Computed values

monoclinic Ga$_{8}$N$_{3}$P$_{3}$Sb$_{2}$ (space group No. 6), neutral interstitial N, 32-atom supercell; DFT (PBEsol); maximum host-atom displacement Δr$_{max}$ 1.849 angstrom
Mg4PdBi (space group C2/c), neutral Mg vacancy (4-fold site), 24-atom cell; DFT (r2SCAN); maximum host-atom displacement Δr$_{max}$ 0.310 angstrom
hexagonal indium aluminum sulfide InAlS$_{3}$ (space group No. 194), neutral interstitial In, 30-atom supercell; DFT (r2SCAN); maximum host-atom displacement Δr$_{max}$ 1.251 angstrom
tetragonal intermetallic Ca$_{4}$MgAg (space group No. 123), neutral interstitial Ag, 24-atom supercell; DFT (r2SCAN); maximum host-atom displacement Δr$_{max}$ 0.374 angstrom
SrY2F8 (space group P4/mmm), neutral Y interstitial, 33-atom cell; DFT (PBEsol); maximum host-atom displacement Δr$_{max}$ 0.344 angstrom
rhombohedral indium aluminum oxide InAlO$_{3}$ (space group No. 146), neutral H interstitial, 40-atom supercell; DFT (r2SCAN); maximum host-atom displacement Δr$_{max}$ 0.501 angstrom
La6IrO12 (space group R-3), neutral La interstitial, 38-atom cell; DFT (r2SCAN); maximum host-atom displacement Δr$_{max}$ 0.504 angstrom
orthorhombic magnesium tin oxide MgSn$_{2}$O$_{3}$ (space group No. 59), neutral interstitial Mg, 24-atom supercell; r²SCAN+D3(BJ); maximum host-atom displacement Δr$_{max}$ 2.533 angstrom
wurtzite AlAs (space group No. 186), neutral interstitial Al, 48-atom supercell; DFT (r2SCAN); maximum host-atom displacement Δr$_{max}$ 0.106 angstrom
monoclinic intermetallic AuCu$_{7}$Sn$_{8}$ (space group No. 10), neutral H interstitial, 32-atom supercell; DFT (r2SCAN); maximum host-atom displacement Δr$_{max}$ 0.187 angstrom
orthorhombic intermetallic CaPtAl (space group No. 57), neutral Pt on the Ca site, 24-atom supercell; DFT (r2SCAN); maximum host-atom displacement Δr$_{max}$ 0.243 angstrom
orthorhombic scandium copper zirconium selenide ScCuZrSe$_{4}$ (space group No. 74), neutral O interstitial, 28-atom supercell; DFT (r2SCAN); maximum host-atom displacement Δr$_{max}$ 0.693 angstrom
monoclinic potassium zinc telluride K$_{2}$ZnTe$_{2}$ (space group No. 15), neutral Cu interstitial, 30-atom supercell; DFT (r2SCAN); maximum host-atom displacement Δr$_{max}$ 0.471 angstrom
elpasolite Cs$_{2}$NaLaCl$_{6}$ (space group No. 225), neutral interstitial Cl, 30-atom supercell; DFT (r2SCAN) (remark: doubtful: the cell's symmetry or starting geometry may have kept it from a lower structure); maximum host-atom displacement Δr$_{max}$ 0.519 angstrom
rhombohedral calcium lanthanum tantalum oxide Ca$_{2}$LaTaO$_{6}$ (space group No. 148), neutral missing O atom, 30-atom supercell; hybrid DFT (HSE06); maximum host-atom displacement Δr$_{max}$ 0.113 angstrom
monoclinic In$_{3}$N$_{2}$As (space group No. 8), neutral missing In atom (site 6 of 6), 36-atom supercell; DFT (r2SCAN); maximum host-atom displacement Δr$_{max}$ 2.382 angstrom
RuNiAl12 (space group Amm2), neutral Ru interstitial, 28-atom cell; DFT (r2SCAN); maximum host-atom displacement Δr$_{max}$ 0.688 angstrom
orthorhombic intermetallic Ta$_{13}$Mo$_{3}$ (space group No. 38), neutral He interstitial, 32-atom supercell; DFT (r2SCAN); maximum host-atom displacement Δr$_{max}$ 0.157 angstrom
rhombohedral lead tin ruthenium oxide PbSnRu$_{2}$O$_{6}$ (space group No. 146), neutral missing Ru atom (site 1 of 2), 30-atom supercell; DFT (r2SCAN) (remark: doubtful: a reported test of magnetic order or of stability may not show what is said of it); maximum host-atom displacement Δr$_{max}$ 1.424 angstrom
monoclinic VSn$_{3}$S$_{6}$Se$_{2}$ (space group No. 8), neutral Cu interstitial, 24-atom supercell; DFT (r2SCAN); maximum host-atom displacement Δr$_{max}$ 0.227 angstrom
tetragonal intermetallic MgLaSn (space group No. 139), neutral O interstitial, 30-atom supercell; DFT (r2SCAN); maximum host-atom displacement Δr$_{max}$ 0.105 angstrom
monoclinic intermetallic MgAu$_{6}$Zn$_{5}$ (space group No. 12), neutral C interstitial, 24-atom supercell; DFT (r2SCAN); maximum host-atom displacement Δr$_{max}$ 0.579 angstrom
Ba2NiTe4O10Cl2 (space group P-1), neutral Cl vacancy, 38-atom cell; hybrid DFT (HSE06); maximum host-atom displacement Δr$_{max}$ 0.322 angstrom
SrMg7Al5 (space group Cm), neutral He interstitial, 26-atom cell; DFT (r2SCAN); maximum host-atom displacement Δr$_{max}$ 0.287 angstrom
tetragonal lithium oxide LiO (space group No. 136), neutral H interstitial, 32-atom supercell; DFT (r2SCAN); maximum host-atom displacement Δr$_{max}$ 0.717 angstrom
tetragonal lithium calcium nitride LiCaN (space group No. 131), neutral H interstitial, 24-atom supercell; DFT (r2SCAN); maximum host-atom displacement Δr$_{max}$ 0.338 angstrom
orthorhombic manganese oxide MnO$_{2}$ (space group No. 58), neutral F interstitial, 24-atom supercell; DFT (PBEsol); maximum host-atom displacement Δr$_{max}$ 0.294 angstrom
monoclinic GeSi$_{4}$C$_{2}$ (space group No. 8), neutral missing Si atom (site 6 of 8), 42-atom supercell; DFT (r2SCAN); maximum host-atom displacement Δr$_{max}$ 0.394 angstrom
monoclinic gallium aluminum phosphide Ga$_{2}$AlP$_{3}$ (space group No. 8), neutral interstitial Al, 36-atom supercell; DFT (r2SCAN); maximum host-atom displacement Δr$_{max}$ 0.119 angstrom
W2MoReS8 (space group Imm2), neutral Mo interstitial, 24-atom cell; r²SCAN+rVV10 (remark: doubtful: the cells may differ in a second way, such as a distortion that only some of them made, so their differences needn't come from the stated change); maximum host-atom displacement Δr$_{max}$ 1.025 angstrom
BaAu2GaAl (space group I-4m2), neutral H interstitial, 25-atom cell; DFT (r2SCAN); maximum host-atom displacement Δr$_{max}$ 0.351 angstrom
PtPd4Ni4 (space group I4/mmm), neutral O interstitial, 27-atom cell; DFT (r2SCAN); maximum host-atom displacement Δr$_{max}$ 0.392 angstrom